First-principles data

* bare W(110) surface relative to amorphous SiO2 with 4.1 OH nm⁻², initial uptake of (cyclopentadienyl)tris(dimethylamido)hafnium after the inhibitor iodoethane (100 Pa; a full layer wherever it stays), precursor at 10 Pa: transition-state theory on optB88-vdW//r²SCAN+rVV10 (no better than guessing on published processes) (remark: r2SCAN+rVV10 missed its lab check on sticking probabilities; first steps on ideal surfaces, not a film's selectivity; one patch of a glass that a learned potential made; the slab has a lower form; this approach missed its lab check on selectivity; uptake on W(110) is rough) log10 of the uptake rate on W(110) over that on SiO2 (150 °C) -8.9, log10 of the uptake rate on W(110) over that on SiO2 (250 °C) -9.3, log10 of the uptake rate on W(110) over that on SiO2 (350 °C) -9.6